| Crystal | Space group | Theory | Result |
|---|---|---|---|
| Lu | P63/mmc | DFT-r2SCAN | ε″ (interband, 3 eV) 13; ε″ (interband, 5 eV) 3.0 |
| Sc-Ir-Ga compound Sc5Ir2Ga5 | #71 | DFT-r2SCAN | ε″ (interband, 0.5 eV) 40; ε″ (interband, 0.75 eV) 27; ε″ (interband, 1 eV) 31; ε″ (interband, 1.25 eV) 26; ε″ (interband, 1.5 eV) 26; ε″ (interband, 2 eV) 19 |
| La-Pd-Zn-In compound La2Pd3Zn4In | #115 | DFT-r2SCAN | ε″ (interband, 0.5 eV) 93; ε″ (interband, 0.75 eV) 56; ε″ (interband, 1 eV) 37; ε″ (interband, 1.25 eV) 28; ε″ (interband, 1.5 eV) 19; ε″ (interband, 2 eV) 12 |
| Pt-Cu-Au compound Pt2Cu5Au2 | #12 | DFT-r2SCAN | ε″ (interband, 3 eV) 10; ε″ (interband, 5 eV) 5.6 |
| La-Au-In compound La4AuIn3 | #123 | DFT-r2SCAN | ε″ (interband, 3 eV) 8.7; ε″ (interband, 5 eV) 7.1 |
| Mn5NiRh4 | P4/mmm | DFT-r2SCAN | ε″ (interband, 0.5 eV) 68; ε″ (interband, 0.75 eV) 31; ε″ (interband, 1 eV) 26; ε″ (interband, 1.25 eV) 28; ε″ (interband, 1.5 eV) 26; ε″ (interband, 2 eV) 17 |
| VCoSb (vanadium cobalt antimonide) | #216 | DFT-r2SCAN | ε″ (interband, 3 eV) 20; ε″ (interband, 5 eV) 7.9 |
| Sc-Nb-Zn compound Sc2NbZn6 | #191 | DFT-r2SCAN | ε″ (interband, 3 eV) 10; ε″ (interband, 5 eV) 9.9 |
| NdRu2P2 | I4/mmm | DFT-r2SCAN | ε″ (interband, 0.5 eV) 15; ε″ (interband, 0.75 eV) 23; ε″ (interband, 1 eV) 21; ε″ (interband, 1.25 eV) 11; ε″ (interband, 1.5 eV) 14; ε″ (interband, 2 eV) 11 |
| L21 SnNi2Mg | - | DFT-r2SCAN | ε″ (interband, 0.5 eV) 6.5; ε″ (interband, 0.75 eV) 2.9; ε″ (interband, 1 eV) 3.9; ε″ (interband, 1.25 eV) 5.0; ε″ (interband, 1.5 eV) 6.7; ε″ (interband, 2 eV) 9.3 |
| LiCu2Ge (lithium copper germanide) | #225 | DFT-r2SCAN | ε″ (interband, 0.5 eV) 24; ε″ (interband, 0.75 eV) 9.0; ε″ (interband, 1 eV) 2.8; ε″ (interband, 1.25 eV) 1.4; ε″ (interband, 1.5 eV) 0.82; ε″ (interband, 2 eV) 0.41 |
| Au5Zn | C2/m | DFT-r2SCAN | ε″ (interband, 0.5 eV) 68; ε″ (interband, 0.75 eV) 30; ε″ (interband, 1 eV) 18; ε″ (interband, 1.25 eV) 8.8; ε″ (interband, 1.5 eV) 5.1; ε″ (interband, 2 eV) 2.6 |